crystal, symmetry, functional, magnetic moment per atom [μB per atom]
CoPtSbO6, #102, r2SCAN+U, 0.00
Sc2Co4GaGe3, #115, r²SCAN, 0.00
Na2Mn2CrS6, #12, r²SCAN, 0.91
Sr3Ca3Ru4O14, #1, r²SCAN, 0.33
Ti6NbZn, P4/mmm, r²SCAN, 0.45
SrCoPuO5, #15, r2SCAN+U, 0.62
Li7Nb8O24, #1, r²SCAN, 0.03
KCe3S6, #11, r2SCAN+rVV10, 0.00
Mn4AlGe, #26, r²SCAN, 0.00
Sr2MnSbO6, #87, r2SCAN+U, 0.40
Sr2EuTeO6, #14, r²SCAN, 0.70
Cs2VBr4, I4/mmm, r2SCAN+U+rVV10, 0.00
Fe2Zn, #141, r²SCAN, 1.74
Ba2CoCuN, #123, r²SCAN, 0.00
Ti2RhCu, #123, r²SCAN, 0.00
BaZnCrF7, P21/c, r2SCAN+U, 0.30
CaLaFeSnO6, #7, r2SCAN+U, 0.00
La6PdAg2, #38, r²SCAN, 0.16
CoRh, Pmma, r²SCAN, 1.47
Sr3Fe2O5, Immm, r2SCAN+U, 0.00
MnPdRhS4, Imma, r²SCAN, 0.37
V4CrIr5, #123, r²SCAN, 0.00
EuAgTiO4, #57, r²SCAN, 0.86
CsAg2HfF8, #12, r²SCAN, 0.08